Within r2SCAN+U with independent particles and HSE06's gap, tetragonal Pb2ZrVO6 (space group I4mm) (gap: HSE06, wavelength: 589, thickness: 500) is found to have an electronic permittivity by independent particles of 5.24.
MgMnF4 (space group I41md) was studied in r2SCAN+U, where its formation energy equals -3.39 eV/atom.